First-principles data

Compound & System & Functional & Hirshfeld spin population on the hexafluoroacetylacetonato ligand & Hirshfeld spin population on each carbonyl ligand \\
\hline
gaseous RuH(hfac)(CO)2⁺ & doublet, cation of: dicarbonyl(hexafluoroacetylacetonato)hydridoruthenium & ωB97X-D3(BJ) & 0.14 & 0.03 \\